{"compound": "GaIn3PSb3 at a strain of −2%", "method": "VASP (HSE06, coarse mesh)", "radiative B coefficient [10⁻¹⁰ cm³/s]": 0.587, "log10 of the phononless hole Auger coefficient [cm⁶/s]": -26.70, "min(EX, EL) − EΓ [eV]": 0.0182}
{"compound": "Ga3InAs4 at a strain of −2%", "method": "VASP (HSE06, coarse mesh)", "radiative B coefficient [10⁻¹⁰ cm³/s]": 1.38, "log10 of the phononless hole Auger coefficient [cm⁶/s]": -28.84, "min(EX, EL) − EΓ [eV]": 0.404}
{"compound": "In4As3Sb at a strain of −1%", "method": "VASP (HSE06, coarse mesh)", "radiative B coefficient [10⁻¹⁰ cm³/s]": 0.183, "log10 of the phononless hole Auger coefficient [cm⁶/s]": -25.92, "min(EX, EL) − EΓ [eV]": 0.935}
{"compound": "Ga3InSb4", "method": "VASP (HSE06, coarse mesh)", "radiative B coefficient [10⁻¹⁰ cm³/s]": 0.522, "log₁₀ Cn (direct Auger) [cm⁶/s]": -27.24, "min(EX, EL) − EΓ [eV]": 0.351}
{"compound": "GaIn3As4 at +2% strain", "method": "golden rule on k·p from HSE with spin-orbit coupling, exact exchange interpolated by composition", "radiative B coefficient [10⁻¹⁰ cm³/s]": 0.601}
{"compound": "AlGa2InSb4 at +1.4% strain", "method": "VASP (HSE06, coarse mesh)", "radiative B coefficient [10⁻¹⁰ cm³/s]": 0.896, "log10 of the phononless hole Auger coefficient [cm⁶/s]": -28.56, "min(EX, EL) − EΓ [eV]": 0.137}
{"compound": "AlIn3Sb4 at a strain of +1.15%", "method": "golden rule on k·p from HSE with spin-orbit coupling, exact exchange interpolated by composition", "radiative B coefficient [10⁻¹⁰ cm³/s]": 1.29}
{"compound": "GaInSb2 at a strain of +0.9%", "method": "VASP (mBJ)", "radiative B coefficient [10⁻¹⁰ cm³/s]": 0.133, "log10 of the phononless hole Auger coefficient [cm⁶/s]": -26.17, "min(EX, EL) − EΓ [eV]": 0.371}
{"compound": "Ga3InAs3P at a strain of +2%", "method": "golden rule on k·p from HSE with spin-orbit coupling, exact exchange interpolated by composition", "radiative B coefficient [10⁻¹⁰ cm³/s]": 1.25}
{"compound": "InSb at a strain of +0.5%", "method": "golden rule on k·p from HSE with spin-orbit coupling, exact exchange interpolated by composition", "radiative B coefficient [10⁻¹⁰ cm³/s]": 0.308}
{"compound": "Ga4AsSb3 at a strain of +0.3%", "method": "VASP (HSE06, coarse mesh)", "radiative B coefficient [10⁻¹⁰ cm³/s]": 0.793, "log₁₀ Cn (direct Auger) [cm⁶/s]": -29.89, "log10 of the phononless hole Auger coefficient [cm⁶/s]": -28.89, "min(EX, EL) − EΓ [eV]": -0.206}
{"compound": "Ga2In2As3P at a strain of −1.2%", "method": "VASP (HSE06, coarse mesh)", "radiative B coefficient [10⁻¹⁰ cm³/s]": 1.19, "log₁₀ Cn (direct Auger) [cm⁶/s]": -30.29, "log10 of the phononless hole Auger coefficient [cm⁶/s]": -28.80, "min(EX, EL) − EΓ [eV]": 0.418}
{"compound": "GaSb at +2% strain", "method": "VASP (HSE06, coarse mesh)", "radiative B coefficient [10⁻¹⁰ cm³/s]": 2.03, "log10 of the phononless hole Auger coefficient [cm⁶/s]": -27.28, "min(EX, EL) − EΓ [eV]": 0.295}